Crystal, Symmetry, System, Theory, Remark, Result
diamond-cubic Ge, #227, "sulfur substitutional paired with a boron substitutional, at the measured lattice, charge 0, spin 1/2, about Cs symmetry, nucleus: B with 1 S at 2.01 Å and 3 Ge at 2.13 to 2.18 Å, part of the defect, 4.16 Å from the atom with the most spin", r²SCAN on HSE06 geometries, -, ¹¹B nuclear quadrupole coupling eQV_zz/h 1.11 MHz; Voronoi atomic spin population ρ 0.013 electrons
"lithium and vanadium co-doped zinc blende AlN, 8.33 at.% Li and 8.33 at.% V on the cation sublattice", -, "zero pressure, one Al40Li4V4N48 SQS", DFT-LDA, "the same calculation in HSE06 missed its lab check; an electronic state is unsure; a structure has almost no gap, so the k-mesh may be too coarse", theoretical band gap (counting any defect levels) 0.01 eV
Hf-site La near the a-HfO2/a-InGaZn4O7 interface, -, "z = 0.8 Å into a-HfO2 (z = 0 at interface 1), bonding neighbors: 5 O", hybrid DFT (HSE06), one site in one model; shallow levels aren't counted, thermodynamically stable charge state with EF at the valence band maximum of amorphous InGaZn4O7 1 e; stable defect charge for the Fermi level at the bottom of the conduction band of amorphous InGaZn4O7 -1 e
NO on the fluorinated (111) surface of bixbyite Y2O3 carrying 3.1 bridging F atoms per nm², -, "coverage 0.52 × 10¹⁴ cm⁻², molecular state", RPBE-D3//r²SCAN+rVV10, not checked against measurements, adsorbate binding energy Eb (more negative = stronger binding) -0.33 eV